First-principles data

low-density a-InGaZnO4 (ρ = 5.24 g/cm³), O atom (bonded to 1 In, 1 Ga and 1 Zn at 1.89 to 2.00 Å), pristine, quenched model 8
functional: DFT-r2SCAN
remark: such values missed their lab check; a learned potential made the glass
¹⁷O QCC (C_Q): 5.12 MHz
EFG asymmetry parameter η: 0.45